Simulation summary

Q: What does hybrid DFT (HSE06) give for ScTe (P63/mmc) (+1.6% biaxial strain in the (0001) plane, other dimensions held)?
A: The lowest optical phonon at the zone centre (negative if imaginary) is 72.00 cm⁻¹.

Task: estimate the DFT (PBEsol) result for Ti₆Si₂P (P-62m).
Answer: lowest optical phonon at the zone centre (negative if imaginary) 166.6 cm⁻¹, resistivity from phonons at 300 K (in the basal plane) 57.24 μΩ cm, resistivity from phonons at 300 K (along c) 14.30 μΩ cm, electron-phonon coupling constant λ 0.143 and electrons' mean free path at 300 K 10.23 nm

Task: estimate the DFT (r2SCAN) result for Ca3Al2Te6 (R3) (-1% biaxial strain in the (0001) plane) (remark: doubtful: it relaxed to a cell whose proportions differ from the given one's by over 8%).
Answer: lowest optical phonon at the zone centre (negative if imaginary) -29.52 cm⁻¹, mean electronic relative permittivity 5.388 and long-wavelength refractive index (mean over directions) 2.321

Task: estimate the DFT (PBEsol) result for Ga₄Al₂Sb₃As₃ (P-4m2).
Answer: lowest optical phonon at the zone centre (negative if imaginary) 39.26 cm⁻¹

Task: estimate the PET-MAD-S 1.6 (machine-learned potential) result for BaSrRhGe (R3m).
Answer: lowest optical phonon at the zone centre (negative if imaginary) 63.59 cm⁻¹

Task: estimate the r2SCAN+D3(BJ) result for RuNO₂F₆ (Cmmm) (at 6 GPa).
Answer: lowest optical phonon at the zone centre (negative if imaginary) -51.71 cm⁻¹

Q: What does GFN1-xTB (tight binding) give for B₇N₄P₃ (I-4m2)?
A: The lowest optical phonon at the zone centre (negative if imaginary) is 174.8 cm⁻¹.

Q: What does hybrid DFT (HSE06) give for CsLi₂Cl₂I (P2₁/m)?
A: The lowest optical phonon at the zone centre (negative if imaginary) is 22.80 cm⁻¹.

Task: estimate the DFT (r2SCAN) result for SrAgIn (Imm2) (under biaxial strain of -2.25% in the (001) plane, other dimensions fixed).
Answer: lowest optical phonon at the zone centre (negative if imaginary) 62.39 cm⁻¹

Q: What does PBEsol+D3(BJ)-ATM give for KRbNaInF6 (F-43m)?
A: The lowest optical phonon at the zone centre (negative if imaginary) is -68.49 cm⁻¹.

Task: estimate the hybrid DFT (HSE06) result for TaNbTi (Imma).
Answer: lowest optical phonon at the zone centre (negative if imaginary) -51.26 cm⁻¹

Q: What does DFT (r2SCAN) give for KCoTe₂ (R3m) (using the KCoSe₂ cell parameters)?
A: The lowest optical phonon at the zone centre (negative if imaginary) is 141.0 cm⁻¹.

Q: What does DFT (PBEsol) give for In₅GaP₅As (P3m1) (under biaxial strain of +2% in the (11-20) plane, other dimensions fixed)?
A: The lowest optical phonon at the zone centre (negative if imaginary) is 32.81 cm⁻¹.

Q: What does MACE-MPA-0 (machine-learned potential) give for D019 Fe3Sn (P63/mmc)?
A: The lowest optical phonon at the zone centre (negative if imaginary) is 70.16 cm⁻¹.

Q: What does DFT (PBEsol) give for LaYSbO₂ (I4mm)?
A: The lowest optical phonon at the zone centre (negative if imaginary) is 73.28 cm⁻¹.

Task: estimate the CHGNet 0.3.0 (machine-learned potential) result for Ba₆InGaO₁₀ (I-42m) (under biaxial strain of +3% in the (001) plane, other dimensions fixed).
Answer: lowest optical phonon at the zone centre (negative if imaginary) -92.29 cm⁻¹

Task: estimate the hybrid DFT (HSE06) result for MgAs₂O₆ (P-31m).
Answer: lowest optical phonon at the zone centre (negative if imaginary) 204.2 cm⁻¹

Q: What does DFT (PBEsol) give for wolframite InTaO₄ (-1% isotropic strain within the (001) plane)?
A: The lowest optical phonon at the zone centre (negative if imaginary) is 106.0 cm⁻¹.

Task: estimate the MACE-MPA-0 (machine-learned potential) result for Ca₂HgZn₃O₆ (P3m1).
Answer: lowest optical phonon at the zone centre (negative if imaginary) 20.57 cm⁻¹

Task: estimate the MACE-MPA-0 (machine-learned potential) result for Pb₂CdSe₂Te (P3m1).
Answer: lowest optical phonon at the zone centre (negative if imaginary) 40.55 cm⁻¹

Q: What does hybrid DFT (HSE06) give for Pt₃Pd (I4/mmm) (-1.5% isotropic strain within the (001) plane)?
A: The lowest optical phonon at the zone centre (negative if imaginary) is 69.68 cm⁻¹.

Task: estimate the DFT (PBEsol) result for Si4GeSn3 (Cmm2) (+3% biaxial strain in the (001) plane).
Answer: lowest optical phonon at the zone centre (negative if imaginary) 55.53 cm⁻¹

Q: What does DFT (r2SCAN) give for Pb₃SnSeTe₃ (P4/mmm)?
A: The lowest optical phonon at the zone centre (negative if imaginary) is -52.08 cm⁻¹.

Q: What does DFT (PBEsol) give for stannite Cu2CdGeSe4 (I-42m)?
A: The lowest optical phonon at the zone centre (negative if imaginary) is 44.16 cm⁻¹.

Q: What does r2SCAN+D3(BJ)-ATM give for AgGaSe₂O₈ (C2/m) (-3% isotropic strain within the (001) plane)?
A: The lowest optical phonon at the zone centre (negative if imaginary) is 50.97 cm⁻¹, the mean electronic relative permittivity is 3.336 and the long-wavelength refractive index (mean over directions) is 1.827.

Task: estimate the HSE12 result for Sr₂Ir₂AlSi (P4mm) (-3% isotropic strain within the (001) plane).
Answer: lowest optical phonon at the zone centre (negative if imaginary) 96.03 cm⁻¹

Q: What does HSE03 give for NbCo₂Pt (Fm-3m)?
A: The lowest optical phonon at the zone centre (negative if imaginary) is 148.7 cm⁻¹.

Q: What does hybrid DFT (HSE06) give for In₂SnS₅ (P1)?
A: The lowest optical phonon at the zone centre (negative if imaginary) is 41.23 cm⁻¹.

Task: estimate the DFT (PBEsol) result for KNaLi2Te2 (P4mm).
Answer: lowest optical phonon at the zone centre (negative if imaginary) 67.85 cm⁻¹, mean electronic relative permittivity 4.987, long-wavelength refractive index (mean over directions) 2.233 and birefringence (extraordinary less ordinary index) -0.061

Q: What does r2SCAN+D3(BJ)-ATM give for SrCaAl₄O₈ (F-43m)?
A: The lowest optical phonon at the zone centre (negative if imaginary) is 178.2 cm⁻¹, the mean electronic relative permittivity is 3.209, the long-wavelength refractive index (mean over directions) is 1.791 and the birefringence (extraordinary less ordinary index) is 0.000.

Task: estimate the PET-MAD-S 1.6+D3(BJ) (machine-learned potential) result for ZnAsS3 (C2/m).
Answer: lowest optical phonon at the zone centre (negative if imaginary) 49.32 cm⁻¹

Q: What does DFT (PBEsol) give for Ba₂Sr₂Cd₄Si₃Ge (I4mm) (using the Ba₂Sr₂Mg₄Si₃Ge cell parameters)?
A: The lowest optical phonon at the zone centre (negative if imaginary) is 64.47 cm⁻¹.